At the r²SCAN level, BeCd3Te4 in I-42m shows a volume per atom of 31.6 Å3/atom.
According to GGA-PBEsol, ZrCo6Ge6 in P6/mmm has a ΔEf of -0.42 eV per atom.